Simulation summary

r²SCAN predicts that nitrogen-doped diamond (Fd-3m, 1.56% of C sites substituted, 2.8×10²¹ cm⁻³) (ordered doping, neutral 3m-symmetry centers, lattice parameters constrained to those of the undoped r2SCAN crystal) (remark: not checked against measurements) has an average N nearest-neighbor distance of 1.610 Å, a distance from N to its closest neighboring atom of 1.472 Å, a maximum nearest-neighbor (NN) distance d_max of N of 2.024 Å, a shift of N away from its nominal lattice site of 0.23 Å, a net magnetisation per impurity atom of 1 μB and an average nearest-neighbor distance of the replaced atom in the undoped crystal of 1.541 Å.

r²SCAN gives Si (Fd-3m) doped with 1.85 at.% substitutional N (9.2×10²⁰ cm⁻³) (ordered doping, neutral 3m-symmetry centers, lattice parameters constrained to those of the undoped r2SCAN crystal) (remark: not checked against measurements; another form is close in energy, and other methods may prefer it) an average N nearest-neighbor distance of 2.181 Å, a distance from N to its closest neighboring atom of 1.867 Å, a maximum nearest-neighbor (NN) distance d_max of N of 3.124 Å, a shift of N away from its nominal lattice site of 0.53 Å, a net magnetisation per impurity atom of 0.93 μB and an average nearest-neighbor distance of the replaced atom in the undoped crystal of 2.357 Å.